copper vacancy at the aluminum/copper-terminated (20-1) face of CuAl in the C2/m structure, top atoms rearranged to the lowest-energy geometry found in the as-cut cell, unit cell with β = 125°
functional: r2SCAN
remark: this method missed its lab check on pure metals' adatoms; this form of the face wouldn't be stable in equilibrium
migration energy barrier in the [0-10] direction: 0.86 eV

C (Fd-3m), interstitial Zr diffusion, path: the lowest for long-range travel, charge 0
functional: r2SCAN
remark: depends on the cell's size
activation barrier for hopping: 3.33 eV

the Ni adatom on Ni-terminated δ-Ni2Si(100), ideal cut, lowest-energy termination
functional: PBEsol
remark: the same calculation in r2SCAN missed its lab check on pure metals' adatoms; a lower path may exist
activation energy for migration across [010]: 1.42 eV
activation energy for diffusion perpendicular to [010] (formation + migration), stoichiometric crystal at 300 °C: 1.86 eV

Nb (Im-3m), interstitial F diffusion, path: the lowest for long-range travel
functional: PBEsol
remark: an unconfirmed saddle
activation barrier for hopping: 0.50 eV

monoclinic HfO2 (P2_1/c), interstitial Si diffusion, path: the lowest for long-range travel within one plane, charge +4
functional: PBEsol
remark: not checked against measurements
activation barrier for hopping: 2.28 eV
ΔVm (> 0 if the migration barrier rises under compression): -4.9 Å3
slope of migration energy vs. tensile biaxial strain in the (001) plane: -85 meV/%
change in migration barrier per unit tensile strain, uniaxial stress along [100]: 122 meV/%

CoSi2 (Fm-3m), migration of the Si vacancy, matrix self-diffusion
functional: RPBE on r2SCAN geometries
remark: not checked against measurements; an upper bound; activation energies built on it missed their lab check
3D migration barrier: 1.67 eV

β-N4Si3, interstitial Mg diffusion, path: the lowest for long-range travel along one line, charge +2
functional: PBEsol
remark: not checked against measurements
activation barrier for hopping: 0.09 eV
ΔVm (> 0 if the migration barrier rises under compression): 0.1 Å3
slope of migration energy vs. tensile biaxial strain in the (001) plane: -11 meV/%
change in migration barrier per unit tensile strain, uniaxial stress along [100]: -3 meV/%

the Al vacancy on Al/Mo-terminated A15 Mo3Al(100), ideal cut, lowest-energy termination
functional: RPBE
remark: the same calculation in r2SCAN missed its lab check on pure metals' adatoms; a lower path may exist; this ideal face wouldn't be stable in equilibrium
activation barrier for surface hopping along the faster of two axes at right angles: 2.08 eV
activation energy of diffusion, formation plus migration (along the faster of two perpendicular surface axes, stoichiometric crystal at 300 °C): 4.25 eV
hopping barrier in the slower of two perpendicular in-plane directions: 3.33 eV
activation energy of diffusion, formation plus migration (along the slower of two perpendicular surface axes, stoichiometric crystal at 300 °C): 5.50 eV

Al3Ti (I4/mmm), Au diffusion by exchange with a vacancy, occupying the Al lattice site, associated with a missing Al atom
functional: RPBE on r2SCAN geometries
remark: not checked against measurements; activation energies built on it missed their lab check
migration barrier within the (001) plane: 1.26 eV
upper bound on the barrier to 3D long-range migration, Em: 1.78 eV
highest saddle-point energy for solute jumps, relative to the most stable solute–vacancy pair: 1.26 eV

diffusion of the Ni vacancy along the coincidence interface of Si-terminated NiSi2(111) with Ti-terminated TiN(111), matched at 7:12 surface cells, rotated by 10.9°, TiN strained by -2.8% and -2.8%
functional: PBEsol
remark: the same calculation in r2SCAN missed its lab check; an idealized interface
energy barrier to migration along [-101]: 1.44 eV
energy barrier to migration along [1-21]: 1.44 eV
lowest activation energy for migration along the boundary minus that in the bulk: -0.71 eV
migration barrier in the easiest direction minus the bulk's, plus the segregation energy: -1.08 eV

CW (P-6m2), interstitial Co diffusion
functional: optB86b-vdW on r2SCAN geometries
remark: not checked against measurements
migration barrier within the (001) plane: 3.09 eV
upper bound on the barrier to 3D long-range migration, Em: 5.37 eV
transition-state solution energy of Co, highest saddle, vs. elemental bulk Co: 8.63 eV

NW2 (I4_1/amd), Ta diffusion by exchange with a vacancy, occupying the W lattice site, associated with a missing W atom
functional: optB86b-vdW on r2SCAN geometries
remark: not checked against measurements; may be off by 1 eV or more, as the host rearranges round the W vacancy; the host's order may not be its lowest; a lower path may be missing; activation energies built on it missed their lab check
activation energy for migration in the [100] direction: 5.44 eV
upper bound on the barrier to 3D long-range migration, Em: 6.01 eV
highest saddle-point energy for solute jumps, relative to the most stable solute–vacancy pair: 4.86 eV

RhSi (P213), interstitial Rh
functional: r2SCAN
remark: this method missed its lab check on diffusion in compounds
activation barrier for hopping: 1.18 eV
Q (formation plus migration), stoichiometric crystal at 300 °C: 5.29 eV

zircon-type HfO4Si, interstitial Ti diffusion, path: the lowest for long-range travel along one line, charge +2
functional: r2SCAN
remark: not checked against measurements
activation barrier for hopping: 0.28 eV
ΔVm (> 0 if the migration barrier rises under compression): 0.7 Å3

bcc W, diffusion of the Ti(W)-v(W) complex, path: the lowest for long-range travel
functional: r2SCAN
activation barrier for hopping: 1.92 eV

N3Ta4 (I4/mmm), W diffusion by exchange with a vacancy, ordered alloy, substitutional on the Ta site, paired with a Ta vacancy
functional: RPBE on r2SCAN geometries
remark: not checked against measurements; a lower path may be missing; activation energies built on it missed their lab check
migration barrier within the (001) plane: 3.89 eV
upper bound on the barrier to 3D long-range migration, Em: 5.17 eV
highest saddle-point energy for solute jumps, relative to the most stable solute–vacancy pair: 3.41 eV

Au (Fm-3m), diffusion of the Zr(Au)-v(Au) complex, path: the lowest for long-range travel
functional: r2SCAN
activation barrier for hopping: 1.27 eV

IrO2 (P4_2/mnm), W diffusion by exchange with a vacancy, occupying the Ir lattice site, associated with a missing Ir atom
functional: RPBE on r2SCAN geometries
remark: not checked against measurements; a lower path may be missing; activation energies built on it missed their lab check
activation energy for migration in the [001] direction: 5.19 eV
highest saddle-point energy for solute jumps, relative to the most stable solute–vacancy pair: 3.82 eV

Si3Ti5 (P6_3/mcm), interstitial Au diffusion
functional: RPBE on r2SCAN geometries
remark: not checked against measurements
activation energy for migration in the [001] direction: 0.56 eV
upper bound on the barrier to 3D long-range migration, Em: 3.41 eV
transition-state solution energy of Au, highest saddle, vs. elemental bulk Au: 1.79 eV
energy of the true interstitial relative to the lowest-energy configuration, in which it occupies a host site: 0.48 eV
diffusion barrier between interstitial sites, excluding paths that rest on a host atom's site: 0.08 eV

Si2Ti (Fddd), interstitial Zn diffusion, cell setting with a < b < c
functional: r2SCAN
remark: not checked against measurements
activation energy for migration in the [110] direction: 0.54 eV
3D migration barrier: 0.91 eV
transition-state solution energy of Zn, highest saddle, vs. elemental bulk Zn: 3.24 eV

hcp Ru (P63/mmc), N migration by the interstitial mechanism, path: the lowest for long-range travel along one line
functional: RPBE
activation barrier for hopping: 0.87 eV

HfN (Fm-3m), Si migration by the vacancy mechanism, on Hf's site, paired with a vacancy of Hf
functional: RPBE on r2SCAN geometries
remark: not checked against measurements; activation energies built on it missed their lab check
3D migration barrier: 3.79 eV
highest saddle-point energy for solute jumps, relative to the most stable solute–vacancy pair: 0.42 eV

CNb (Fm-3m), Cu diffusion by exchange with a vacancy, occupying the C lattice site, associated with a missing C atom
functional: r2SCAN
remark: not checked against measurements; activation energies built on it missed their lab check
3D migration barrier: 2.63 eV
highest saddle-point energy for solute jumps, relative to the most stable solute–vacancy pair: 2.25 eV

CNTi2 (I4_1/amd), Ag diffusion by exchange with a vacancy, ordered alloy, substitutional on the Ti site, paired with a Ti vacancy
functional: PBEsol on r2SCAN geometries
remark: not checked against measurements; activation energies built on it missed their lab check
migration barrier within the (001) plane: 5.06 eV
upper bound on the barrier to 3D long-range migration, Em: 5.35 eV
highest saddle-point energy for solute jumps, relative to the most stable solute–vacancy pair: 3.54 eV

Al2Ca (Fd-3m), Al_Ca-V_Ca pair
functional: RPBE
remark: the same calculation in r2SCAN missed its lab check on diffusion in compounds
activation barrier for hopping: 0.95 eV
Q (formation plus migration), stoichiometric crystal at 300 °C: 3.48 eV

fcc Ir, diffusion of the Mn(Ir)-v(Ir) complex, path: the lowest for long-range travel
functional: PBEsol
activation barrier for hopping: 2.46 eV

Mo2N (I4_1/amd), Ta diffusion by exchange with a vacancy, occupying the Mo lattice site, associated with a missing Mo atom
functional: PBEsol on r2SCAN geometries
remark: not checked against measurements; the host's order may not be its lowest; the perfect host can distort, which makes this less sure; a lower path may be missing; activation energies built on it missed their lab check
activation energy for migration in the [100] direction: 2.73 eV
highest saddle-point energy for solute jumps, relative to the most stable solute–vacancy pair: 1.98 eV

diffusion of the Rh vacancy in bulk CsCl-type RhAl
functional: RPBE
remark: not checked against measurements
barrier to migration: 3.20 eV

diffusion of the pair of substitutional Cu and a vacancy on N sites in bulk rock-salt TiN
functional: RPBE
remark: not checked against measurements
barrier to migration: 2.56 eV

AlRu (Pm-3m), Ag diffusion by exchange with a vacancy, occupying the Ru lattice site, associated with a missing Ru atom
functional: optB86b-vdW on r2SCAN geometries
remark: not checked against measurements; an upper bound; activation energies built on it missed their lab check
3D migration barrier: 2.31 eV
highest saddle-point energy for solute jumps, relative to the most stable solute–vacancy pair: 1.64 eV

alpha-Al2O3 (R-3c), interstitial H diffusion, path: the lowest for long-range travel, charge +1
functional: r2SCAN
remark: not checked against measurements
activation barrier for hopping: 0.88 eV
ΔVm (> 0 if the migration barrier rises under compression): 0.5 Å3
slope of migration energy vs. tensile biaxial strain in the (001) plane: 9 meV/%
min. dE_m/dε over orientations (uniaxial stress ∥ [100], tensile ε > 0): -18 meV/%
(∂Em/∂ε)_max over orientations, uniaxial stress along [100], tension positive: 45 meV/%

C2SiTi3 (P6_3/mmc), Ru diffusion by exchange with a vacancy, occupying the Si lattice site, associated with a missing Si atom
functional: PBEsol on r2SCAN geometries
remark: not checked against measurements; a lower path may be missing; activation energies built on it missed their lab check
migration barrier within the (001) plane: 0.76 eV
highest saddle-point energy for solute jumps, relative to the most stable solute–vacancy pair: 0.40 eV